| Crystal | Method | Shortest molybdenum-molybdenum distance [Å] |
|---|---|---|
| Σ29 (520)[001] symmetric tilt grain boundary in bcc Mo | r²SCAN | 2.49 |